Task: estimate the HSE06 result for SnGe2C3Si2 (P1) (+1.2% biaxial strain in the (001) plane).
Answer: calculated Eg (direct) 0.571 eV, strain energy 3.430 meV/atom and average in-plane stress (tensile positive) 3.220 GPa

Q: What does HSE06 give for Sr2GaSiN (P21/m)?
A: The calculated Eg (direct) is 1.370 eV.